{"compound": "NbVS4", "space_group": "P-6m2", "method": "LDA", "density of states within about 0.2 eV of the Fermi level [states/eV per atom]": 0.869, "spin polarisation near the Fermi level [%]": -10.14, "largest spin moment on one atom [μB]": 0.342}
{"compound": "tetragonal MoWO5", "space_group": "I4mm", "system": "at the lattice parameters of SnWO5", "method": "PBE", "density of states within about 0.2 eV of the Fermi level [states/eV per atom]": 0.447}
{"compound": "hexagonal Co6TaGeSi", "space_group": "P-6", "system": "spin polarization neglected", "method": "PBEsol", "density of states within about 0.2 eV of the Fermi level [states/eV per atom]": 1.248, "energy relative to the ferromagnetic start [meV per Co atom]": 5.33}
{"compound": "tetragonal TiPdGe", "space_group": "P4/nmm", "system": "at the lattice parameters of MoPdGe", "method": "r2SCAN", "density of states within about 0.2 eV of the Fermi level [states/eV per atom]": 0.744}
{"compound": "tetragonal TiCrN2", "space_group": "P4/mmm", "method": "optB86b-vdW", "density of states within about 0.2 eV of the Fermi level [states/eV per atom]": 0.379, "mean Fermi velocity [10⁵ m/s]": 5.028, "spin polarisation near the Fermi level [%]": -4.26, "largest spin moment on one atom [μB]": 2.286}
{"compound": "Co4Ni3Cu", "space_group": "Pmmm", "method": "LDA", "density of states within about 0.2 eV of the Fermi level [states/eV per atom]": 1.202, "spin polarisation near the Fermi level [%]": -71.87, "largest spin moment on one atom [μB]": 1.623}
{"compound": "rhombohedral CdAl", "space_group": "R-3m", "method": "AM05", "density of states within about 0.2 eV of the Fermi level [states/eV per atom]": 0.343, "mean Fermi velocity [10⁵ m/s]": 14.35}
{"compound": "tetragonal TaNbSe5", "space_group": "I4mm", "method": "LDA", "density of states within about 0.2 eV of the Fermi level [states/eV per atom]": 0.532}